First-principles data

hydroxylated m-HfO2(-111) with 2.3 terminal OH and 2.3 μ-OH per nm², etch step *Hf + *OH + HF(g) + H2O(g) → *Hf-F + H2O(g) + H2O(g) (HF turning OH into H2O, with H2O as the proton's relay), 1.31 nm² surface cell / HSE06-D3(BJ)//r2SCAN+rVV10 (remark: not checked against measurements; a better way to the gas may need less) / ΔE_des for both gaseous products 2.36 eV